Calculated properties

## beta-Si3N4, Ge–C complex (Ge(Si)–C(Si)), M_tot = 1 μ_B at q = +1, M_tot = 0 μ_B at q = 0, metastable state at q = 0
HISS results
remark: one vibration describes it poorly; such values missed their lab check
effective vibrational quantum ħΩ at charge +1 along the generalized coordinate Q between charge states +1 and 0: 44 meV
Huang-Rhys parameter for charge state 0, from the relaxed geometry of charge state +1: 21
effective vibrational quantum ħΩ at charge 0 along the generalized coordinate Q between charge states +1 and 0: 74 meV
free-to-bound emission linewidth at 0 K (electron capture in charge state +1): 0.43 eV

## BN (F-43m), Mg substitutional on B (Mg(B)), total spin moment of 2 μB in the +1 charge state and 1 μB in the 0 charge state
HISS results
remark: such values missed their lab check
effective vibrational quantum ħΩ at charge +1 along the generalized coordinate Q between charge states +1 and 0: 88 meV
Franck–Condon shift dFC in charge state 0, from the geometry of charge state +1: 0.61 eV
Huang-Rhys parameter for charge state 0, from the relaxed geometry of charge state +1: 5.5
effective vibrational quantum ħΩ at charge 0 along the generalized coordinate Q between charge states +1 and 0: 100 meV

## wurtzite ZnO (P63mc), N on O's site next to interstitial H, net spin 1 μB at charge +1 and 0 μB at charge 0, in a metastable form at charge +1
HSE06 results
remark: such values missed their lab check
effective vibrational quantum ħΩ at charge +1 along the generalized coordinate Q between charge states +1 and 0: 19 meV
Franck–Condon shift dFC in charge state 0, from the geometry of charge state +1: 1.01 eV
Huang-Rhys parameter for charge state 0, from the relaxed geometry of charge state +1: 29
effective vibrational quantum ħΩ at charge 0 along the generalized coordinate Q between charge states +1 and 0: 31 meV
free-to-bound emission linewidth at 0 K (electron capture in charge state +1): 0.40 eV

## monoclinic Ga2O3, H–N complex (H(i)–N(O)), O site, CN = 3 (Ga), d_avg = 1.87 Å, M = 1 μB (q = +1), 0 μB (q = 0), metastable at q = +1
HSE06 results
remark: one charge is never the lowest (negative U); such values missed their lab check
effective vibrational quantum ħΩ at charge +1 along the generalized coordinate Q between charge states +1 and 0: 28 meV
Franck–Condon shift dFC in charge state 0, from the geometry of charge state +1: 1.65 eV
Huang-Rhys parameter for charge state 0, from the relaxed geometry of charge state +1: 37
effective vibrational quantum ħΩ at charge 0 along the generalized coordinate Q between charge states +1 and 0: 41 meV
free-to-bound emission linewidth at 0 K (electron capture in charge state +1): 0.63 eV

## Si, Zn–Ge complex (Zn(Si)–Ge(Si)), total spin moment of 2 μB in the 0 charge state and 1 μB in the -1 charge state
DD-r2SCAN results
remark: the spin is unsure; such values missed their lab check
effective vibrational quantum ħΩ at charge 0 along the generalized coordinate Q between charge states 0 and -1: 23 meV
Franck–Condon shift dFC in charge state -1, from the geometry of charge state 0: 0.11 eV
Huang-Rhys parameter for charge state -1, from the relaxed geometry of charge state 0: 4.2
effective vibrational quantum ħΩ at charge -1 along the generalized coordinate Q between charge states 0 and -1: 26 meV
free-to-bound emission linewidth at 0 K (electron capture in charge state 0): 0.10 eV

## rutile SnO2, native O interstitial (O(i)), total spin moment of 1 μB in the +1 charge state and 0 μB in the 0 charge state
r²SCAN results
remark: one charge would lose its carrier to a band; such values missed their lab check
effective vibrational quantum ħΩ at charge +1 along the generalized coordinate Q between charge states +1 and 0: 20 meV
Franck–Condon shift dFC in charge state 0, from the geometry of charge state +1: 1.47 eV
Huang-Rhys parameter for charge state 0, from the relaxed geometry of charge state +1: 48
effective vibrational quantum ħΩ at charge 0 along the generalized coordinate Q between charge states +1 and 0: 27 meV

## HfSiO4 (I41/amd), La substitutional on Hf (La(Hf)), total spin moment of 1 μB in the 0 charge state and 0 μB in the -1 charge state
r²SCAN results
remark: less sure for a partly filled level; such values missed their lab check
effective vibrational quantum ħΩ at charge 0 along the generalized coordinate Q between charge states 0 and -1: 33 meV
Franck–Condon shift dFC in charge state -1, from the geometry of charge state 0: 0.36 eV
Huang-Rhys parameter for charge state -1, from the relaxed geometry of charge state 0: 4.7
effective vibrational quantum ħΩ at charge -1 along the generalized coordinate Q between charge states 0 and -1: 41 meV
free-to-bound emission linewidth at 0 K (electron capture in charge state 0): 0.42 eV

## monoclinic ZrO2, La substitutional on Zr (La(Zr)), total spin moment of 1 μB in the 0 charge state and 0 μB in the -1 charge state
r²SCAN results
remark: the same atoms are lower as another defect; such values missed their lab check
effective vibrational quantum ħΩ at charge 0 along the generalized coordinate Q between charge states 0 and -1: 27 meV
Franck–Condon shift dFC in charge state -1, from the geometry of charge state 0: 1.21 eV
Huang-Rhys parameter for charge state -1, from the relaxed geometry of charge state 0: 30
effective vibrational quantum ħΩ at charge -1 along the generalized coordinate Q between charge states 0 and -1: 34 meV
free-to-bound emission linewidth at 0 K (electron capture in charge state 0): 0.61 eV

## ordered Hf0.5Zr0.5O2 (Pc), Si substitutional on Hf (Si(Hf)), total spin moment of 1 μB in the +1 charge state and 0 μB in the 0 charge state
HSE06 results
remark: it has rearranged away from the named sites; such values missed their lab check
effective vibrational quantum ħΩ at charge +1 along the generalized coordinate Q between charge states +1 and 0: 29 meV
Franck–Condon shift dFC in charge state 0, from the geometry of charge state +1: 1.60 eV
Huang-Rhys parameter for charge state 0, from the relaxed geometry of charge state +1: 49
effective vibrational quantum ħΩ at charge 0 along the generalized coordinate Q between charge states +1 and 0: 29 meV
free-to-bound emission linewidth at 0 K (electron capture in charge state +1): 0.61 eV

## rutile TiO2, Rh substitutional on Ti (Rh(Ti)), total spin moment of 3 μB in the +2 charge state and 2 μB in the +1 charge state
HISS results
remark: depends on the cell's size; such values missed their lab check
effective vibrational quantum ħΩ at charge +2 along the generalized coordinate Q between charge states +2 and +1: 35 meV
Franck–Condon shift dFC in charge state +1, from the geometry of charge state +2: 0.80 eV
Huang-Rhys parameter for charge state +1, from the relaxed geometry of charge state +2: 22
effective vibrational quantum ħΩ at charge +1 along the generalized coordinate Q between charge states +2 and +1: 28 meV
free-to-bound emission linewidth at 0 K (electron capture in charge state +2): 0.41 eV

## monoclinic HfO2 (P21/c), vacancy–Al complex (V(O)–Al(Hf)), O site, CN = 3 (Hf), d_avg = 2.08 Å, M = 1 μB (q = +2), 0 μB (q = +1), metastable at q = +1
HSE06 results
remark: such values missed their lab check
effective vibrational quantum ħΩ at charge +2 along the generalized coordinate Q between charge states +2 and +1: 20 meV
Franck–Condon shift dFC in charge state +1, from the geometry of charge state +2: 1.65 eV
Huang-Rhys parameter for charge state +1, from the relaxed geometry of charge state +2: 49
effective vibrational quantum ħΩ at charge +1 along the generalized coordinate Q between charge states +2 and +1: 30 meV
free-to-bound emission linewidth at 0 K (electron capture in charge state +2): 0.50 eV